DFT results

ordered Sb0.5P0.5As2Ga2 (R3m, rhombohedral); PET-MAD-S 1.6 (machine-learned potential) (remark: without LO-TO splitting); top optical phonon 336 cm-1